Relaxed structures from a DFT study of interstitial N at the Si core of the basal 30° Shockley partial in SiC (P63mc)

They can include metastable forms and reference structures, such as a clean host or a free molecule. Learned potentials proposed many of the starting structures, and made any amorphous part.

The defect in the dipole's cell (C448NSi448, charge -1), relaxed in r2SCAN:
897
Lattice="19.1785 -20.1684 -0.681 18.2296 20.1684 0.7312 0 0 12.3107" pbc="T T T"
Si 11.867 0.267 0.04
C 19.038 -2.832 0.137
C 24.366 -2.779 0.075
Si 20.803 -2.197 0.099
C 15.389 -0.329 0.073
C 17.276 -17.956 0.209
Si 20.838 -17.331 0.208
C 20.888 -5.35 0.223
Si 19.099 -4.727 0.212
Si 15.485 -2.218 0.18
C 15.554 -15.435 0.293
C 20.889 -15.44 0.257
Si 19.114 -14.808 0.268
C 19.141 -12.912 0.293
C 24.502 -12.923 0.319
Si 15.584 -12.29 0.325
Si 20.926 -12.287 0.294
C 15.591 -10.405 0.322
C 20.931 -10.396 0.301
Si 17.368 -9.772 0.298
Si 22.714 -9.756 0.323
C 17.358 -7.88 0.275
C 22.701 -7.857 0.311
Si 15.58 -7.262 0.291
Si 20.916 -7.24 0.274
C 15.557 -5.376 0.26
Si 13.779 -4.756 0.304
Si 24.472 -4.678 0.261
C 13.737 -2.863 0.267
Si 10.249 -2.318 0.334
C 13.806 -12.906 0.362
C 10.257 -10.395 0.422
C 26.287 -10.398 0.393
Si 12.036 -9.778 0.371
C 12.032 -7.895 0.351
Si 10.253 -7.288 0.413
Si 26.277 -7.181 0.409
C 10.249 -5.415 0.418
C 26.267 -5.274 0.415
Si 28.069 -9.754 0.465
C 28.062 -7.846 0.505
Si 8.48 -4.785 0.495
C 8.487 -2.907 0.537
C 27.523 -2.682 0.505
C 31.71 -5.362 0.644
Si 29.94 -4.688 0.614
Si 8.669 0.25 0.594
C 3.227 -2.845 0.68
Si 5.003 -2.221 0.659
C 30.153 -2.816 0.811
Si 31.866 -2.193 0.791
C 5.078 -0.326 0.756
Si 3.33 0.314 0.789
C 31.921 -0.292 0.887
Si 35.433 0.321 0.864
C 3.429 2.205 0.884
Si 7.052 2.791 0.944
Si 30.171 0.337 0.953
C 8.849 2.117 0.992
C 30.214 2.239 1.042
Si 33.743 2.844 0.978
C 7.091 4.688 1.002
Si 5.304 5.343 0.971
Si 7.112 7.869 1.047
Si 28.484 2.955 1.133
Si 10.697 5.302 1.126
Si 32.017 5.371 1.072
C 10.69 7.215 1.131
C 28.492 4.817 1.154
Si 26.711 5.411 1.221
C 26.709 7.292 1.22
Si 12.472 7.857 1.211
Si 28.488 7.899 1.165
C 12.468 9.754 1.226
Si 24.928 10.396 1.222
C 24.931 12.278 1.221
C 25.001 2.243 1.276
Si 12.522 2.789 1.349
Si 23.227 2.858 1.337
C 12.496 4.686 1.258
C 17.863 4.727 1.347
C 23.183 4.749 1.3
Si 16.075 5.351 1.322
Si 21.405 5.37 1.326
C 16.052 7.246 1.285
C 21.385 7.263 1.301
Si 17.828 7.876 1.303
Si 23.155 7.893 1.274
C 17.821 9.764 1.296
C 23.151 9.774 1.261
Si 14.252 10.39 1.273
Si 19.599 10.398 1.294
C 14.266 12.286 1.301
C 19.61 12.291 1.306
Si 12.484 12.922 1.277
Si 17.834 12.914 1.32
Si 23.162 12.907 1.271
C 23.179 14.791 1.306
Si 21.416 15.431 1.348
Si 25.079 0.333 1.354
C 14.337 2.191 1.412
C 19.701 2.217 1.401
Si 17.915 2.838 1.408
C 17.866 14.803 1.359
Si 16.095 15.438 1.368
C 16.156 17.334 1.436
Si 17.938 17.964 1.441
C 23.339 -0.294 1.468
Si 19.8 0.321 1.502
C 18.016 19.86 1.516
Si 23.512 -2.178 1.62
C 18.051 -0.32 1.551
Si 14.447 0.3 1.587
C 19.936 -17.958 1.735
C 16.385 -2.846 1.717
C 21.728 -2.818 1.656
Si 18.142 -2.209 1.664
C 12.659 -0.351 1.686
Si 18.17 -17.328 1.756
C 18.217 -15.439 1.803
Si 16.447 -14.806 1.831
Si 21.793 -14.813 1.805
C 21.819 -12.915 1.832
Si 18.252 -12.29 1.836
C 18.258 -10.402 1.837
Si 20.038 -9.766 1.835
C 14.692 -7.883 1.839
C 20.026 -7.872 1.814
Si 18.245 -7.253 1.806
C 18.218 -5.365 1.764
C 23.572 -5.328 1.802
Si 16.437 -4.739 1.78
Si 21.779 -4.714 1.755
Si 12.824 -2.234 1.799
C 16.471 -12.913 1.856
Si 12.924 -12.28 1.911
Si 23.606 -12.29 1.854
C 12.927 -10.401 1.902
C 23.608 -10.395 1.87
Si 14.701 -9.774 1.863
Si 25.393 -9.754 1.921
C 25.383 -7.85 1.934
Si 12.912 -7.268 1.877
Si 23.597 -7.224 1.855
C 12.891 -5.381 1.859
Si 11.113 -4.759 1.939
C 11.065 -2.833 1.947
Si 9.365 -9.778 1.969
C 9.363 -7.901 1.958
Si 7.591 -7.278 2.02
C 7.6 -5.402 2.045
Si 27.258 -4.729 1.987
C 27.531 -2.88 2.012
Si 28.99 -7.245 2.063
C 29.035 -5.371 2.103
Si 5.842 -4.75 2.11
Si 7.667 -2.258 2.119
Si 32.614 -4.725 2.208
C 5.88 -2.856 2.171
Si 2.357 -2.208 2.232
C 7.828 -0.366 2.198
C 32.721 -2.83 2.322
Si 29.238 -2.204 2.334
Si 34.483 -2.203 2.324
C 2.428 -0.313 2.308
Si 0.675 0.32 2.336
Si 6.028 0.289 2.284
Si 27.647 0.512 2.32
C 34.549 -0.304 2.401
Si 32.788 0.331 2.443
Si 4.346 2.823 2.439
C 29.301 -0.306 2.498
C 6.128 2.177 2.451
C 32.857 2.222 2.518
C 4.396 4.715 2.495
Si 9.78 2.731 2.621
Si 31.099 2.858 2.579
C 9.791 4.648 2.63
C 31.129 4.749 2.618
Si 8.001 5.314 2.565
C 8.008 7.224 2.591
C 27.625 2.343 2.691
Si 29.371 5.41 2.686
C 29.377 7.29 2.696
Si 9.793 7.855 2.661
C 9.79 9.757 2.692
Si 25.858 2.901 2.789
C 25.83 4.781 2.776
Si 13.393 5.332 2.799
Si 24.058 5.39 2.824
C 13.375 7.232 2.766
C 18.721 7.255 2.847
C 24.045 7.277 2.809
Si 15.154 7.866 2.814
Si 20.495 7.882 2.84
Si 25.819 7.898 2.765
C 15.148 9.756 2.816
C 20.488 9.769 2.829
C 25.816 9.774 2.752
Si 11.578 10.387 2.762
Si 16.929 10.393 2.836
Si 22.264 10.4 2.806
C 11.591 12.281 2.799
C 22.272 12.289 2.812
Si 20.501 12.914 2.845
C 26.056 -0.285 2.905
C 11.605 2.137 2.892
C 22.354 2.228 2.893
Si 15.236 2.826 2.939
Si 20.575 2.846 2.925
C 15.189 4.715 2.862
C 20.526 4.735 2.876
Si 18.745 5.36 2.879
C 16.943 12.287 2.855
Si 15.164 12.912 2.851
C 15.206 14.801 2.895
C 20.526 14.8 2.882
Si 18.759 15.435 2.908
Si 22.446 0.331 2.993
C 17.032 2.207 2.956
C 18.809 17.33 2.971
C 15.396 -0.333 3.115
C 20.694 -0.31 3.054
Si 17.142 0.311 3.065
C 19.043 -2.833 3.213
C 24.49 -2.8 3.186
Si 15.483 -2.222 3.243
Si 20.812 -2.199 3.173
Si 26.318 -2.152 3.216
C 17.278 -17.955 3.29
Si 20.839 -17.332 3.285
C 20.89 -15.441 3.335
Si 19.115 -14.809 3.346
C 15.557 -5.377 3.334
C 20.887 -5.354 3.3
Si 19.1 -4.729 3.29
Si 24.496 -4.701 3.33
C 13.736 -2.868 3.323
Si 11.788 0.256 3.288
C 15.556 -15.434 3.372
C 13.807 -12.906 3.44
C 19.141 -12.913 3.371
C 24.499 -12.923 3.396
Si 15.585 -12.29 3.402
Si 20.925 -12.288 3.371
C 15.591 -10.405 3.397
C 20.93 -10.398 3.378
Si 12.036 -9.778 3.447
Si 17.368 -9.773 3.375
Si 22.713 -9.761 3.4
C 12.033 -7.895 3.428
C 17.358 -7.881 3.351
C 22.7 -7.862 3.389
Si 15.58 -7.263 3.367
Si 20.915 -7.244 3.351
Si 13.779 -4.759 3.375
C 10.257 -10.393 3.5
C 26.288 -10.405 3.471
Si 28.074 -9.77 3.545
Si 10.253 -7.289 3.481
Si 26.284 -7.232 3.492
C 10.248 -5.418 3.488
C 26.288 -5.346 3.475
C 28.074 -7.867 3.58
Si 8.477 -4.792 3.584
C 8.474 -2.918 3.647
Si 10.227 -2.316 3.595
C 31.707 -5.362 3.721
Si 29.934 -4.716 3.688
Si 5.004 -2.22 3.729
C 3.228 -2.844 3.753
C 5.088 -0.325 3.8
Si 3.334 0.313 3.847
Si 8.594 0.265 3.843
C 30.063 -2.826 3.857
Si 31.827 -2.194 3.867
Si 35.438 0.322 3.948
C 31.888 -0.293 3.976
Si 30.121 0.348 4.039
C 3.432 2.203 3.959
Si 7.037 2.806 4.029
Si 5.3 5.346 4.05
C 8.813 2.141 4.088
C 30.213 2.238 4.123
Si 33.745 2.846 4.059
C 7.083 4.698 4.082
Si 7.111 7.864 4.125
C 10.216 -0.506 4.157
Si 28.477 2.914 4.216
C 28.487 4.794 4.233
Si 10.699 5.301 4.201
Si 32.019 5.371 4.151
C 10.69 7.214 4.209
Si 28.488 7.901 4.242
C 25.001 2.248 4.347
C 12.502 4.69 4.33
Si 26.714 5.407 4.298
C 26.71 7.29 4.297
Si 12.474 7.853 4.292
C 12.47 9.748 4.31
C 23.152 9.774 4.338
Si 24.928 10.397 4.299
C 24.932 12.28 4.297
Si 23.162 12.908 4.346
Si 25.118 0.348 4.426
Si 12.535 2.799 4.421
Si 23.226 2.859 4.409
C 17.861 4.726 4.425
C 23.183 4.75 4.376
Si 16.074 5.349 4.401
Si 21.405 5.37 4.402
C 16.051 7.245 4.364
C 21.385 7.263 4.379
Si 17.828 7.875 4.381
Si 23.155 7.893 4.351
C 17.821 9.764 4.375
Si 14.254 10.387 4.352
Si 19.599 10.397 4.372
C 14.267 12.285 4.381
C 19.611 12.29 4.384
Si 12.487 12.916 4.353
Si 17.835 12.913 4.4
C 17.869 14.802 4.44
C 23.179 14.791 4.379
Si 21.416 15.431 4.424
C 23.36 -0.296 4.527
C 14.354 2.192 4.484
C 19.696 2.216 4.477
Si 17.911 2.836 4.485
Si 16.1 15.436 4.451
C 16.171 17.332 4.533
Si 17.945 17.964 4.529
C 18.029 -0.319 4.627
Si 14.532 0.298 4.648
Si 19.786 0.32 4.574
C 18.019 19.86 4.599
C 21.734 -2.821 4.722
Si 18.129 -2.209 4.734
Si 23.519 -2.184 4.688
C 12.843 -0.366 4.742
C 19.94 -17.959 4.814
Si 18.172 -17.329 4.835
C 18.213 -5.366 4.839
Si 21.783 -4.719 4.825
C 16.371 -2.843 4.792
C 18.218 -15.439 4.882
Si 16.447 -14.806 4.911
Si 21.79 -14.809 4.884
C 16.47 -12.913 4.935
C 21.816 -12.914 4.91
Si 18.251 -12.29 4.914
Si 23.605 -12.292 4.933
C 18.257 -10.403 4.915
C 23.607 -10.399 4.948
Si 14.706 -9.779 4.941
Si 20.037 -9.768 4.912
C 14.703 -7.896 4.917
C 20.023 -7.874 4.891
Si 18.242 -7.254 4.883
Si 23.597 -7.232 4.931
C 12.925 -5.42 4.936
C 23.58 -5.338 4.87
Si 16.43 -4.738 4.856
C 27.223 -2.745 4.87
Si 12.869 -2.261 4.872
Si 12.924 -12.279 4.988
C 12.928 -10.399 4.98
Si 9.367 -9.774 5.048
Si 25.392 -9.763 5.003
C 9.366 -7.893 5.036
C 25.382 -7.862 5.014
Si 12.929 -7.288 4.955
Si 11.153 -4.839 5.013
Si 27.196 -4.669 5.001
C 11.164 -3.009 5.016
Si 7.59 -7.28 5.099
Si 28.968 -7.226 5.14
C 7.593 -5.407 5.126
C 28.985 -5.326 5.175
Si 5.832 -4.756 5.188
Si 7.604 -2.25 5.202
Si 32.602 -4.725 5.287
C 5.848 -2.87 5.251
Si 2.365 -2.208 5.314
Si 29.051 -2.162 5.302
C 7.617 -0.356 5.299
C 32.684 -2.831 5.393
Si 34.463 -2.202 5.399
C 2.447 -0.312 5.386
Si 0.684 0.319 5.415
Si 5.932 0.305 5.376
C 29.18 -0.27 5.548
C 34.543 -0.305 5.475
Si 32.785 0.33 5.512
C 6.104 2.191 5.532
Si 4.336 2.834 5.52
C 32.855 2.221 5.595
C 4.389 4.723 5.573
Si 8.003 5.315 5.643
Si 9.8 2.744 5.689
Si 31.098 2.858 5.655
C 9.797 4.655 5.707
C 31.128 4.749 5.695
C 8.008 7.224 5.671
Si 9.793 7.853 5.741
C 27.593 2.367 5.765
Si 29.371 5.413 5.756
C 13.374 7.229 5.847
C 29.377 7.292 5.77
Si 25.819 7.901 5.841
C 9.789 9.754 5.774
C 25.817 9.777 5.829
Si 11.572 10.394 5.84
C 10.245 -0.515 5.897
Si 25.836 2.922 5.862
C 15.187 4.714 5.943
C 25.822 4.794 5.853
Si 13.391 5.328 5.881
Si 24.051 5.397 5.901
C 18.721 7.255 5.925
C 24.042 7.282 5.886
Si 15.153 7.866 5.894
Si 20.494 7.884 5.917
C 15.147 9.758 5.896
C 20.488 9.77 5.907
Si 16.928 10.394 5.914
Si 22.265 10.401 5.884
C 11.576 12.298 5.875
C 16.94 12.289 5.934
C 22.273 12.291 5.89
Si 15.161 12.914 5.93
Si 20.501 12.914 5.924
C 25.945 -0.283 5.981
C 11.637 2.156 5.952
C 17.03 2.207 6.038
C 22.351 2.231 5.965
Si 15.232 2.824 6.019
Si 20.573 2.847 5.999
C 20.525 4.736 5.952
Si 18.744 5.361 5.956
C 15.197 14.804 5.974
C 20.527 14.802 5.961
Si 18.76 15.436 5.988
C 20.688 -0.311 6.118
Si 22.44 0.334 6.051
Si 27.592 0.544 6.126
C 18.815 17.331 6.056
Si 20.791 -2.201 6.232
C 15.387 -0.329 6.226
Si 11.868 0.266 6.195
Si 17.137 0.312 6.161
C 19.029 -2.835 6.277
C 24.416 -2.799 6.276
Si 15.483 -2.219 6.332
Si 26.206 -2.142 6.279
C 17.275 -17.956 6.367
Si 20.839 -17.33 6.365
C 20.889 -15.44 6.414
Si 19.115 -14.808 6.424
C 19.141 -12.913 6.449
Si 20.925 -12.288 6.45
C 17.358 -7.88 6.43
Si 15.58 -7.262 6.445
Si 20.914 -7.245 6.426
C 15.557 -5.377 6.414
C 20.885 -5.356 6.37
Si 19.097 -4.73 6.361
Si 24.468 -4.699 6.411
C 13.735 -2.863 6.421
C 15.554 -15.435 6.45
C 13.805 -12.906 6.518
C 24.502 -12.924 6.475
Si 15.584 -12.29 6.481
C 15.591 -10.405 6.477
C 20.93 -10.398 6.456
Si 12.037 -9.777 6.527
Si 17.368 -9.773 6.453
Si 22.712 -9.761 6.478
C 12.033 -7.894 6.506
C 22.699 -7.864 6.465
C 26.273 -5.303 6.525
Si 13.778 -4.757 6.458
Si 10.249 -2.318 6.49
C 10.258 -10.394 6.577
C 26.288 -10.402 6.552
Si 28.07 -9.761 6.623
Si 10.254 -7.288 6.568
Si 26.279 -7.209 6.562
C 10.249 -5.415 6.573
C 28.065 -7.852 6.658
Si 8.48 -4.785 6.651
C 8.488 -2.907 6.692
Si 8.669 0.25 6.749
C 31.677 -5.347 6.794
Si 29.894 -4.693 6.757
C 3.23 -2.845 6.838
Si 5.005 -2.221 6.815
C 29.939 -2.799 6.867
Si 31.755 -2.193 6.917
C 5.079 -0.326 6.912
Si 3.331 0.314 6.946
C 31.884 -0.297 7.034
Si 35.429 0.321 7.024
C 3.43 2.205 7.04
Si 30.138 0.334 7.104
C 8.849 2.117 7.147
Si 7.052 2.791 7.1
Si 33.742 2.843 7.137
Si 5.304 5.342 7.127
C 30.201 2.238 7.194
C 7.091 4.688 7.158
Si 32.017 5.371 7.229
Si 7.112 7.866 7.205
Si 28.476 2.962 7.291
C 28.489 4.822 7.309
Si 10.697 5.302 7.283
C 10.69 7.215 7.29
Si 28.488 7.9 7.319
C 24.984 2.264 7.423
C 12.496 4.686 7.415
Si 26.71 5.418 7.375
C 16.052 7.247 7.442
C 26.709 7.296 7.373
Si 12.472 7.858 7.371
Si 23.154 7.895 7.429
C 12.465 9.757 7.388
C 23.151 9.775 7.416
Si 14.249 10.393 7.43
Si 19.598 10.399 7.449
Si 24.928 10.397 7.377
C 24.932 12.279 7.376
Si 12.472 12.929 7.432
Si 23.162 12.907 7.426
Si 25.039 0.367 7.507
Si 12.523 2.788 7.505
Si 23.212 2.869 7.487
C 17.862 4.727 7.502
C 23.177 4.757 7.454
Si 16.075 5.351 7.478
Si 21.4 5.374 7.48
C 21.383 7.266 7.456
Si 17.827 7.877 7.459
C 17.82 9.766 7.454
C 14.256 12.293 7.458
C 19.608 12.292 7.462
Si 17.832 12.916 7.478
C 17.862 14.805 7.517
C 23.18 14.79 7.461
Si 16.089 15.439 7.53
Si 21.417 15.431 7.504
C 23.306 -0.29 7.609
Si 19.792 0.321 7.649
C 14.338 2.191 7.567
C 19.698 2.218 7.553
Si 17.913 2.838 7.562
C 16.147 17.334 7.61
Si 17.933 17.964 7.607
Si 23.42 -2.181 7.745
C 18.045 -0.321 7.701
Si 14.448 0.299 7.742
C 18.013 19.86 7.675
C 21.668 -2.824 7.785
Si 18.134 -2.211 7.811
C 12.659 -0.351 7.842
C 19.936 -17.957 7.891
Si 18.17 -17.328 7.911
C 18.218 -5.365 7.917
C 23.563 -5.338 7.947
Si 16.436 -4.74 7.933
Si 21.767 -4.719 7.9
C 16.38 -2.847 7.869
C 27.17 -2.712 7.876
C 18.218 -15.438 7.959
Si 16.447 -14.806 7.987
Si 21.794 -14.812 7.961
C 16.471 -12.913 8.012
C 21.819 -12.914 7.988
Si 18.252 -12.289 7.992
Si 23.607 -12.288 8.01
C 18.258 -10.402 7.992
C 23.609 -10.392 8.026
Si 14.701 -9.773 8.018
Si 20.037 -9.767 7.99
C 14.692 -7.882 7.995
C 20.026 -7.872 7.969
Si 12.912 -7.268 8.033
Si 18.245 -7.253 7.96
Si 23.593 -7.227 8.008
C 12.892 -5.381 8.015
Si 12.825 -2.234 7.955
Si 12.923 -12.279 8.066
C 12.927 -10.4 8.058
Si 9.365 -9.778 8.125
Si 25.394 -9.747 8.081
C 9.364 -7.901 8.113
C 25.384 -7.839 8.091
Si 11.113 -4.759 8.095
Si 27.167 -4.645 8.083
C 11.065 -2.833 8.103
Si 7.592 -7.278 8.175
Si 28.958 -7.205 8.222
C 7.601 -5.402 8.201
C 28.965 -5.302 8.254
Si 5.843 -4.75 8.265
C 5.881 -2.856 8.327
Si 7.668 -2.258 8.275
Si 32.573 -4.716 8.365
Si 2.357 -2.208 8.388
Si 29.003 -2.156 8.406
C 7.829 -0.366 8.353
Si 6.029 0.29 8.44
C 32.612 -2.821 8.464
Si 34.425 -2.2 8.473
C 2.428 -0.312 8.463
Si 0.675 0.321 8.492
Si 27.608 0.539 8.483
C 34.526 -0.305 8.553
Si 32.763 0.323 8.596
C 6.128 2.177 8.607
Si 4.347 2.823 8.595
C 29.252 -0.288 8.65
C 32.846 2.217 8.671
Si 31.089 2.854 8.735
C 4.396 4.716 8.651
Si 8.001 5.315 8.722
C 8.008 7.226 8.749
C 27.604 2.363 8.848
Si 9.781 2.731 8.777
C 9.791 4.649 8.786
C 31.125 4.747 8.773
Si 29.369 5.412 8.842
Si 9.792 7.859 8.819
Si 25.841 2.927 8.938
C 25.825 4.798 8.927
C 13.374 7.235 8.923
C 29.376 7.292 8.851
Si 25.818 7.9 8.921
C 9.786 9.764 8.853
C 25.817 9.775 8.908
Si 11.567 10.404 8.919
C 25.979 -0.231 9.04
C 11.606 2.137 9.048
C 22.344 2.237 9.045
C 15.188 4.715 9.018
C 20.522 4.739 9.031
Si 13.393 5.333 8.956
Si 18.742 5.362 9.034
Si 24.051 5.399 8.978
C 18.72 7.256 9.002
C 24.042 7.283 8.964
Si 15.153 7.87 8.971
Si 20.493 7.885 8.995
C 15.144 9.762 8.974
C 20.488 9.771 8.984
Si 16.926 10.397 8.992
Si 22.264 10.401 8.962
C 11.566 12.31 8.955
C 16.934 12.294 9.011
C 22.272 12.29 8.968
Si 15.151 12.921 9.008
Si 20.5 12.914 9.001
C 20.525 14.801 9.037
Si 22.418 0.341 9.14
C 17.033 2.207 9.112
Si 15.236 2.826 9.095
Si 20.568 2.85 9.078
C 15.179 14.813 9.05
Si 18.758 15.436 9.063
C 18.81 17.33 9.128
Si 26.041 -2.114 9.183
C 20.674 -0.309 9.203
Si 17.143 0.311 9.221
C 24.299 -2.782 9.283
Si 20.779 -2.199 9.318
C 15.397 -0.334 9.271
C 17.274 -17.955 9.442
Si 20.84 -17.331 9.44
Si 19.095 -4.729 9.443
C 19.022 -2.834 9.364
Si 15.485 -2.222 9.399
Si 11.789 0.256 9.444
C 15.554 -15.434 9.526
C 20.89 -15.44 9.491
Si 19.115 -14.808 9.501
C 19.141 -12.912 9.527
Si 20.926 -12.287 9.527
C 20.93 -10.396 9.534
Si 17.368 -9.772 9.531
C 17.359 -7.879 9.507
C 22.7 -7.859 9.545
Si 15.581 -7.262 9.523
Si 20.915 -7.242 9.505
C 15.559 -5.376 9.49
C 20.884 -5.352 9.453
Si 13.78 -4.759 9.531
Si 24.465 -4.68 9.48
C 13.737 -2.867 9.479
C 13.806 -12.906 9.595
C 24.5 -12.919 9.552
Si 15.585 -12.29 9.557
C 15.591 -10.405 9.552
C 26.288 -10.394 9.628
Si 12.037 -9.777 9.603
Si 22.713 -9.757 9.557
C 12.033 -7.895 9.583
Si 10.254 -7.289 9.637
Si 26.281 -7.162 9.646
C 10.248 -5.418 9.644
C 26.274 -5.26 9.627
C 10.257 -10.393 9.655
Si 28.068 -9.746 9.702
C 28.06 -7.834 9.739
Si 8.478 -4.792 9.74
C 8.475 -2.918 9.803
Si 10.228 -2.316 9.75
C 31.663 -5.335 9.877
Si 29.864 -4.673 9.856
C 3.23 -2.844 9.908
Si 5.005 -2.22 9.884
C 29.834 -2.786 10.026
Si 31.703 -2.187 10.026
C 5.088 -0.325 9.955
Si 3.335 0.314 10.002
Si 8.594 0.265 9.999
C 31.862 -0.293 10.129
Si 35.43 0.322 10.097
C 3.432 2.204 10.114
Si 30.098 0.336 10.203
C 8.813 2.141 10.244
Si 7.038 2.807 10.185
Si 33.741 2.844 10.21
C 7.083 4.699 10.238
Si 5.301 5.349 10.205
C 10.217 -0.506 10.312
C 30.201 2.234 10.275
Si 32.018 5.37 10.305
Si 7.112 7.871 10.282
Si 28.469 2.916 10.375
C 28.484 4.797 10.389
Si 10.699 5.303 10.357
C 10.69 7.217 10.365
Si 12.471 7.861 10.447
Si 28.487 7.902 10.398
Si 25.063 0.417 10.549
C 24.981 2.295 10.491
C 12.501 4.691 10.485
C 23.174 4.763 10.531
Si 26.711 5.411 10.455
C 16.052 7.246 10.519
C 21.382 7.268 10.534
C 26.709 7.292 10.452
Si 17.827 7.877 10.536
Si 23.154 7.895 10.507
C 12.463 9.762 10.465
C 17.82 9.766 10.53
C 23.151 9.776 10.494
Si 14.246 10.397 10.508
Si 19.598 10.399 10.527
Si 24.928 10.397 10.455
C 14.251 12.298 10.537
C 19.608 12.292 10.539
C 24.932 12.28 10.453
Si 12.463 12.94 10.513
Si 23.162 12.908 10.502
C 23.18 14.791 10.534
N 26.731 -2.737 10.595
C 14.354 2.192 10.639
C 19.698 2.217 10.635
Si 12.536 2.799 10.576
Si 17.911 2.836 10.642
Si 23.211 2.878 10.563
C 17.861 4.726 10.581
Si 16.074 5.35 10.556
Si 21.4 5.377 10.558
Si 17.832 12.916 10.554
C 17.862 14.805 10.592
Si 16.089 15.439 10.601
Si 21.417 15.431 10.578
C 23.324 -0.275 10.673
Si 19.786 0.321 10.735
C 16.149 17.334 10.668
Si 17.933 17.964 10.674
Si 23.429 -2.167 10.822
C 18.031 -0.319 10.786
Si 14.533 0.298 10.805
C 18.013 19.861 10.75
C 21.678 -2.818 10.874
Si 18.132 -2.208 10.897
C 12.844 -0.366 10.898
C 19.939 -17.958 10.967
Si 18.171 -17.329 10.987
C 18.218 -15.439 11.036
Si 21.791 -14.807 11.039
C 20.025 -7.87 11.048
Si 18.243 -7.252 11.04
C 18.215 -5.363 10.998
C 23.57 -5.324 11.03
Si 16.431 -4.738 11.014
Si 21.773 -4.713 10.983
C 16.373 -2.842 10.952
Si 12.871 -2.261 11.029
Si 16.447 -14.806 11.064
C 16.471 -12.912 11.089
C 21.818 -12.911 11.065
Si 12.923 -12.279 11.143
Si 18.252 -12.289 11.069
Si 23.607 -12.286 11.089
C 12.928 -10.399 11.135
C 18.258 -10.401 11.07
C 23.61 -10.39 11.104
Si 14.706 -9.779 11.096
Si 20.037 -9.766 11.068
C 14.703 -7.895 11.072
Si 12.929 -7.288 11.11
Si 23.596 -7.217 11.086
C 12.925 -5.42 11.092
Si 9.367 -9.774 11.203
Si 25.394 -9.742 11.155
C 9.366 -7.893 11.192
C 25.384 -7.832 11.166
Si 11.153 -4.838 11.169
C 11.165 -3.009 11.172
Si 7.59 -7.28 11.254
Si 28.944 -7.175 11.303
C 7.593 -5.407 11.281
Si 5.832 -4.756 11.343
Si 27.161 -4.425 11.26
C 28.954 -5.264 11.352
Si 32.594 -4.721 11.436
C 5.848 -2.87 11.406
Si 7.604 -2.25 11.357
C 32.669 -2.826 11.517
Si 2.363 -2.208 11.464
Si 34.453 -2.201 11.533
C 7.617 -0.356 11.454
C 2.446 -0.312 11.538
Si 5.932 0.306 11.531
C 34.542 -0.305 11.624
Si 0.683 0.319 11.567
C 29.207 -0.258 11.734
Si 32.784 0.33 11.661
C 6.104 2.191 11.687
C 32.853 2.222 11.745
Si 4.336 2.835 11.675
C 4.39 4.724 11.728
Si 29.03 -2.155 11.784
Si 9.799 2.744 11.844
Si 31.095 2.856 11.805
C 31.127 4.748 11.848
Si 8.003 5.317 11.798
C 8.008 7.227 11.825
C 27.595 2.357 11.922
C 9.796 4.656 11.862
Si 29.37 5.412 11.911
C 29.377 7.291 11.925
Si 9.792 7.86 11.895
C 9.785 9.764 11.927
Si 26.067 -2.059 12.046
Si 25.839 2.918 12.019
C 25.822 4.792 12.01
Si 13.391 5.329 12.036
C 13.374 7.231 11.999
C 24.042 7.282 12.042
Si 15.153 7.868 12.047
Si 25.819 7.9 11.998
C 15.146 9.759 12.048
C 25.817 9.776 11.985
Si 11.564 10.409 11.996
Si 22.265 10.401 12.04
C 11.56 12.319 12.036
C 22.273 12.291 12.045
C 10.245 -0.515 12.052
C 25.906 -0.213 12.054
C 11.637 2.156 12.107
C 22.355 2.235 12.126
C 15.187 4.714 12.098
C 20.525 4.737 12.108
Si 18.744 5.361 12.112
Si 24.052 5.397 12.057
C 18.721 7.256 12.079
Si 20.494 7.884 12.073
C 20.488 9.77 12.062
Si 16.927 10.395 12.068
C 16.938 12.29 12.087
Si 15.158 12.917 12.084
Si 20.501 12.915 12.078
C 15.193 14.807 12.124
C 20.526 14.802 12.114
Si 18.759 15.437 12.139
Si 22.446 0.338 12.218
C 17.031 2.207 12.195
Si 15.233 2.824 12.175
Si 20.575 2.848 12.158
C 18.811 17.331 12.201
C 20.695 -0.308 12.284
Si 17.139 0.312 12.321
Si 27.593 0.523 12.275
